compound, space group, system, functional, result
LiLu₂Pt, "Fm3̄m, No. 225", +0.8% uniaxial strain along [001], SevenNet-l3i5 (machine-learned potential), mean atomic volume 20.5 Å³ per atom
WMoO₆, "Imma, No. 74", +1.2% uniaxial strain along [001], DFT (LDA), mean atomic volume 13.7 Å³ per atom
MgS, "P6₃mc, No. 186", -1.5% uniaxial strain along [1-100], DFT-PBE, energy relative to the unstrained structure 0.887 meV/atom; uniaxial stress (tension positive) -0.805 GPa
TaNbS₄, -, ultrathin sheet, BLYP, N(E) within ~0.2 eV of E_F 0.775 states/eV per atom